First-principles data

formula, system, functional, remark, log10 of the uptake rate on W(110) over that on Si3N4 (150 °C), log10 of the uptake rate on W(110) over that on Si3N4 (250 °C), log10 of the uptake rate on W(110) over that on Si3N4 (350 °C)
"clean W(110) vs. a-Si3N4, σ(NH2) = 4.3 nm⁻², σ(NH) = 4.3 nm⁻²", "initial uptake of SiH3(NSi2H6) after the inhibitor (dimethylamino)trimethylsilane (100 Pa; a full layer wherever it stays), gas-phase precursor at a pressure of 10 Pa", transition-state theory on r²SCAN+rVV10 (no better than guessing on published processes), "this method missed its lab check on sticking probabilities; first steps on ideal surfaces, not a film's selectivity; one patch of a glass that a learned potential made; the slab has a lower form; this approach missed its lab check on selectivity; uptake on Si3N4 may be too low; uptake on W(110) may be too high", 9.0, 8.3, 7.8